Calculated properties

formula & system & functional & remark & result \\
\hline
oxidative addition Ru(tmm)(CO)2(g) + CH3OH(g) → RuH(CH3O)(tmm)(CO)2(g) & tmm: trimethylenemethane & ωB97X-D3(BJ) & - & activation entropy at 298 K and 1 bar relative to the separated reactants on the singlet surface -172.1 J/(mol K); ΔZPE‡ (singlet, relative to separated reactants) -7.3 kJ mol⁻¹ \\
the gas-phase reaction Hf(CH3O)3Cp + SiH3OH → Hf(OSiH3)(CH3O)3 + CpH & second reactant: a molecular model of a lone silanol, in its smallest model; surface modeled: silica & ωB97X-D3(BJ) & - & activation entropy at 298 K and 1 bar relative to the separated reactants on the singlet surface -179.2 J/(mol K); ΔZPE‡ (singlet, relative to separated reactants) -8.4 kJ mol⁻¹ \\
the gas-phase oxidative addition Ir(acac)(CO)2 + HCl → IrH(acac)Cl(CO)2 & acac: acetylacetonate & ωB97X-D3(BJ) & - & activation entropy at 298 K and 1 bar relative to the separated reactants on the singlet surface -136.3 J/(mol K); ΔZPE‡ (singlet, relative to separated reactants) 0.7 kJ mol⁻¹ \\
the gas-phase reaction MoCl5 + Si(OCH3)(OSiH3)3 → Mo(CH3O)Cl4 + SiCl(OSiH3)3 & second reactant: a molecular model of a methoxy group; surface modeled: silica & ωB97X-D3(BJ) & - & molar activation entropy from infinitely separated reactants along the doublet reaction path at 1 bar and 298 K -249.8 J/(mol K); change in zero-point energy on going from the free reactants to the doublet transition state 6.5 kJ mol⁻¹ \\
gas-phase reaction Si(CH3)3(N(CH3)2) + Si(OH)(CH3)(OSiH3)2 → Si(CH3)(OSiH3)2(OSi(CH3)3) + HN(CH3)2 & second reactant: a molecular model of a silanol beside a methyl; surface modeled: a low-k organosilicate & ωB97X-D3(BJ) & - & activation entropy at 298 K and 1 bar relative to the separated reactants on the singlet surface -227.5 J/(mol K); ΔZPE‡ (singlet, relative to separated reactants) 13.4 kJ mol⁻¹ \\
vapor-phase conversion of SiBr4 and SiCl3 into SiBr3 and SiBrCl3 by an abstraction mechanism & - & ωB97X-D3(BJ) & - & molar activation entropy from infinitely separated reactants along the doublet reaction path at 1 bar and 298 K -146.4 J/(mol K); change in zero-point energy on going from the free reactants to the doublet transition state -0.3 kJ mol⁻¹ \\
exchange reaction IrF6(g) + TiCl4(g) → IrClF5(g) + TiCl3F(g) & - & ωB97X-D3(BJ) & - & activation entropy at 298 K and 1 bar (from separated reactants, quartet path) -135.7 J/(mol K); zero-point contribution to the activation enthalpy (from separated reactants, quartet path) -1.3 kJ/mol \\
gas-phase reaction Hf(N(CH3)2)3Cp + cyclo[CH2SiH2CH2SiH2] → Hf(CH2SiH2CH2SiH2N(CH3)2)(N(CH3)2)2Cp & second reactant: a molecular model of a carbosilane ring of two Si; surface modeled: a low-k organosilicate & ωB97X-D3(BJ) & another of the model's groups binds in the highest saddle, which may lie too low & activation entropy at 298 K and 1 bar relative to the separated reactants on the singlet surface -244.1 J/(mol K); ΔZPE‡ (singlet, relative to separated reactants) 16.4 kJ mol⁻¹ \\
vapor-phase reaction between Cu(dmap)2 and a free H atom that yields Cu(CH3N(CH3)CHCH(CH3)O)(dmap) and H2 & dmap: 1-dimethylamino-2-propoxide & ωB97X-D3(BJ) & - & activation entropy at 298 K and 1 bar relative to the separated reactants on the singlet surface -83.1 J/(mol K); ΔZPE‡ (singlet, relative to separated reactants) -3.4 kJ mol⁻¹ \\
exchange reaction SiCl(CH3)3(g) + BH3(g) → SiH(CH3)3(g) + BH2Cl(g) & - & ωB97X-D3(BJ) & - & activation entropy at 298 K and 1 bar relative to the separated reactants on the singlet surface -144.2 J/(mol K); ΔZPE‡ (singlet, relative to separated reactants) 14.1 kJ mol⁻¹ \\
gas-phase reaction HN(CH3)2 + Si(OCH3)(OSiH3)3 → Si(OH)(OSiH3)3 + N(CH3)3 & second reactant: a molecular model of a methoxy group; surface modeled: silica & ωB97X-D3(BJ) & - & activation entropy at 298 K and 1 bar relative to the separated reactants on the singlet surface -183.2 J/(mol K); ΔZPE‡ (singlet, relative to separated reactants) 0.9 kJ mol⁻¹ \\
gas-phase conversion of WOF4 to WOF3I via protonolysis by HI with release of HF & - & ωB97X-D3(BJ) & - & activation entropy at 298 K and 1 bar relative to the separated reactants on the singlet surface -143.2 J/(mol K); ΔZPE‡ (singlet, relative to separated reactants) 1.1 kJ mol⁻¹ \\